Computed values

| compound | space group | system | method | result |
|---|---|---|---|---|
| Al2C3N6 | R-3c | - | the Bethe-Salpeter equation for an X-ray absorption spectrum (on r²SCAN's bands) | cross-section at the first peak of the N K edge by the Bethe-Salpeter equation 2.42 Mb |
| Mg3TeSe2 | Cmc2_1 | temperature: 300, grain: 20 | Boltzmann equation in r²SCAN | mean lattice thermal conductivity at 300 K by the Boltzmann equation in r2SCAN 9.59 W/(m K); lattice thermal conductivity in its worst direction at 300 K by the Boltzmann equation in r2SCAN 8.56 W/(m K); ratio of the best direction's lattice thermal conductivity to the worst's at 300 K by the Boltzmann equation in r2SCAN 1.31; mean width of the phonons, as a share of their frequency, at 300 K by the Boltzmann equation in r2SCAN 0.77 %; share of the lattice thermal conductivity that is tunnelling between modes at 300 K by the Boltzmann equation in r2SCAN 1.05 %; mean lattice thermal conductivity in r2SCAN at 300 K in grains of 20 nm 2.47 W/(m K) |
| MgSnAsP | Cc | temperature: 600, bands: hse06, carriers: electrons, doping: 19 | r²SCAN's bands fitted to HSE06's (with spin-orbit coupling) | band gap of the bands used, in HSE06 with spin-orbit coupling 1.69 eV |
| Th5Sc3 | P4/mmm | - | the Boltzmann equation for a metal (on r²SCAN's electron-phonon coupling, with PBEsol's spin-orbit correction) | mean free path of electrons at 300 K in r2SCAN, with any correction for spin-orbit coupling 2.4 nm; phonon-limited resistivity at 300 K in r2SCAN, with any correction for spin-orbit coupling 85.16 μΩ cm; resistivity at 300 K of a square wire 8 nm wide in r2SCAN, with any correction for spin-orbit coupling 84.3 μΩ cm; Drude lifetime of the electrons at 300 K in r2SCAN, with any correction for spin-orbit coupling 6.3 fs; ratio of the highest to the lowest resistivity by direction in r2SCAN, with any correction for spin-orbit coupling 1.99; phonon-limited resistivity at 300 K along the best direction in r2SCAN, with any correction for spin-orbit coupling 71.03 μΩ cm |